## triclinic C16H28Cl6MnN4 (P-1)
r2SCAN+SOC results
μ_orb of Mn (spins ∥ [1 0.73 0.25]): 0.005 Bohr magnetons
μ_orb of Mn (spins ∥ [−0.62 1 0.08]): 0.004 Bohr magnetons

## orthorhombic PdMnAgO4 (Imma)
r2SCAN+SOC results
Mn orbital moment for magnetization along the c axis: -0.019 Bohr magnetons
Mn orbital moment for magnetization along the b axis: -0.001 Bohr magnetons

## rhombohedral Ni9Mg2Y (R-3m)
r2SCAN+SOC results
m_orb(Y) for M ∥ a: -0.004 Bohr magnetons

## tetragonal RhFeCaAs2 (I-4m2)
r2SCAN+SOC results
Fe orbital moment for magnetization along [1 −1 0]: 0.069 Bohr magnetons
Fe orbital moment for magnetization along the c axis: 0.047 Bohr magnetons

## Na2Cu2MnSe4 (C2/m)
r2SCAN+SOC results
μ_orb of Cu (spins ∥ [0.85 0 1]): 0.007 Bohr magnetons
μ_orb of Mn (spins ∥ [0.85 0 1]): 0.024 Bohr magnetons
Mn orbital moment for magnetization along the b axis: 0.016 Bohr magnetons

## trigonal Rh2LaO6 (P-31m)
r2SCAN+SOC results
O orbital moment for magnetization along the c axis: 0.010 Bohr magnetons
O orbital moment for magnetization along [1 −1 0]: 0.011 Bohr magnetons

## tetragonal AuPt2Ni3 (P4/mmm)
r2SCAN+SOC results
Pt orbital moment for magnetization along the c axis: 0.102 Bohr magnetons
m_orb(Pt) for M ∥ a: 0.117 Bohr magnetons

## tetragonal FeMnV2 (P4/mmm)
r2SCAN+SOC results
Mn orbital moment for magnetization along the c axis: 0.010 Bohr magnetons
Fe orbital moment for magnetization along the c axis: 0.042 Bohr magnetons
m_orb(Mn) for M ∥ a: 0.011 Bohr magnetons
m_orb(Fe) for M ∥ a: 0.042 Bohr magnetons

## YMnFeB2 (I-4m2)
r2SCAN+SOC results
Mn orbital moment for magnetization along the c axis: 0.018 Bohr magnetons
m_orb(Mn) for M ∥ a: 0.008 Bohr magnetons
m_orb(Fe) for M ∥ a: 0.038 Bohr magnetons

## CaMn2Si2 (I4/mmm)
r2SCAN+SOC results
Mn orbital moment for magnetization along the c axis: 0.011 Bohr magnetons
m_orb(Mn) for M ∥ a: 0.013 Bohr magnetons

## orthorhombic GaVHf (Imma)
r2SCAN+SOC results
Hf orbital moment for magnetization along the b axis: -0.029 Bohr magnetons
m_orb(Hf) for M ∥ a: -0.015 Bohr magnetons
m_orb(V) for M ∥ a: -0.086 Bohr magnetons

## tetragonal Pt5MnMg4 (P4/mmm)
r2SCAN+SOC results
Mn orbital moment for magnetization along the c axis: 0.027 Bohr magnetons
m_orb(Mn) for M ∥ a: 0.015 Bohr magnetons

## tetragonal Rh2CoScB (P4/mmm)
r2SCAN+SOC results
Rh orbital moment for magnetization along the c axis: 0.002 Bohr magnetons
m_orb(Co) for M ∥ a: 0.025 Bohr magnetons
m_orb(Rh) for M ∥ a: 0.002 Bohr magnetons

## tetragonal MnLaSbO (P4/nmm)
r2SCAN+SOC results
Mn orbital moment for magnetization along the c axis: 0.033 Bohr magnetons
m_orb(Mn) for M ∥ a: 0.028 Bohr magnetons

## Co2Ni3Pt2 (C2/m)
r2SCAN+SOC results
μ_orb of Co (spins ∥ [1 0 −0.44]): 0.069 Bohr magnetons
μ_orb of Pt (spins ∥ [1 0 −0.44]): 0.086 Bohr magnetons
Co orbital moment for magnetization along the b axis: 0.077 Bohr magnetons
Pt orbital moment for magnetization along the b axis: 0.101 Bohr magnetons

## GdYO2Br2 (P4mm)
r2SCAN+SOC results
Gd orbital moment for magnetization along the c axis: 0.017 Bohr magnetons
m_orb(Gd) for M ∥ a: 0.015 Bohr magnetons

## Ti6Co5Rh (Immm)
r2SCAN+SOC results
Rh orbital moment for magnetization along the c axis: 0.014 Bohr magnetons
Rh orbital moment for magnetization along the b axis: 0.013 Bohr magnetons

## tetragonal FeMn4V3 (P4/mmm)
r2SCAN+SOC results
Fe orbital moment for magnetization along the c axis: 0.048 Bohr magnetons
m_orb(Fe) for M ∥ a: 0.047 Bohr magnetons

## Cs2TcI6 (Fm-3m)
r2SCAN+SOC results
Tc orbital moment for magnetization along the c axis: 0.100 Bohr magnetons
m_orb(Tc) for M ∥ a: 0.100 Bohr magnetons

## V6MnFe5 (Immm)
r2SCAN+SOC results
m_orb(Mn) for M ∥ a: 0.012 Bohr magnetons
Mn orbital moment for magnetization along the b axis: 0.012 Bohr magnetons

## monoclinic Ni4Co3Fe2 (C2/m)
r2SCAN+SOC results
μ_orb of Fe (spins ∥ [1 0 0.57]): 0.052 Bohr magnetons
Fe orbital moment for magnetization along the b axis: 0.052 Bohr magnetons

## tetragonal MnTlLiI4 (I-4)
r2SCAN+SOC results
I orbital moment for magnetization along the c axis: 0.001 Bohr magnetons
m_orb(Mn) for M ∥ a: 0.018 Bohr magnetons
m_orb(I) for M ∥ a: 0.002 Bohr magnetons

## tetragonal CuMnNb6 (I4/mmm)
r2SCAN+SOC results
Mn orbital moment for magnetization along the c axis: 0.006 Bohr magnetons
Mn orbital moment for magnetization along [1 −1 0]: -0.008 Bohr magnetons

## tetragonal MnCs3Br5 (I4/mcm)
r2SCAN+SOC results
Mn orbital moment for magnetization along the c axis: 0.013 Bohr magnetons
m_orb(Mn) for M ∥ a: 0.014 Bohr magnetons

## tetragonal Co2Mn2V2GeSi (P-4m2)
r2SCAN+SOC results
Mn orbital moment for magnetization along the c axis: 0.014 Bohr magnetons
Co orbital moment for magnetization along the c axis: 0.031 Bohr magnetons
m_orb(Mn) for M ∥ a: 0.014 Bohr magnetons
m_orb(Co) for M ∥ a: 0.031 Bohr magnetons

## tetragonal Cu4FeSc5 (P4/mmm)
r2SCAN+SOC results
Fe orbital moment for magnetization along the c axis: 0.057 Bohr magnetons

## tetragonal Ga2RhFe (P4/mmm)
r2SCAN+SOC results
Fe orbital moment for magnetization along the c axis: 0.052 Bohr magnetons
m_orb(Fe) for M ∥ a: 0.049 Bohr magnetons
m_orb(Rh) for M ∥ a: 0.019 Bohr magnetons

## cubic ZnIrFeTa (F-43m)
r2SCAN+SOC results
Fe orbital moment for magnetization along the c axis: 0.098 Bohr magnetons
Ir orbital moment for magnetization along the c axis: 0.044 Bohr magnetons
m_orb(Ir) for M ∥ a: 0.026 Bohr magnetons

## Fe3Co2Ir (Cmmm)
r2SCAN+SOC results
m_orb(Ir) for M ∥ a: 0.117 Bohr magnetons
Ir orbital moment for magnetization along the c axis: 0.118 Bohr magnetons

## orthorhombic Au4Cu3Mn (Pmma)
r2SCAN+SOC results
m_orb(Mn) for M ∥ a: -0.004 Bohr magnetons
Mn orbital moment for magnetization along the c axis: 0.001 Bohr magnetons

## rhombohedral Fe8Ti3Si (R3m)
r2SCAN+SOC results
Si orbital moment for magnetization along the c axis: -0.003 Bohr magnetons
m_orb(Si) for M ∥ a: -0.003 Bohr magnetons

## rhombohedral GdTlSeS (R3m)
r2SCAN+SOC results
μ_orb of Gd (spins ∥ [−0.37 −0.19 1]): 0.020 Bohr magnetons
Gd orbital moment for magnetization along the b axis: 0.018 Bohr magnetons